Calculations on O4 Ta1 W1 (100) (P-421m) (slab thickness = 7.5 Å) with PBE yield a work function Φ of 4.7 eV.
With PBE, we obtain for Co2 Ge1 Si1 (001) (P21) (slab thickness = 4.5 Å) a work function Φ of 4.6 eV.
With PBE, we obtain for WC-type niobium(III) nitride (11-20) (slab thickness = 4.4 Å) a work function Φ of 3.8 eV. When NbN (phase not stated) is measured, the work function is 3.92 eV.
Calculations on an Al-for-Pb substitution in a sheet of plumbous oxide (PbO) (6.25% Al substitution) with PBEsol yield a work function Φ of 2.3 eV.